Calculated properties

formula; symmetry; system; functional; remark; highest-frequency Γ mode without LO–TO splitting [cm-1]
RbCdBiF6; P312; on the lattice of RbHgBiF6; r2SCAN; without LO-TO splitting; 417
AgAl3; Pmmm; on the lattice of NiAl3; BEEF-vdW; without LO-TO splitting; 412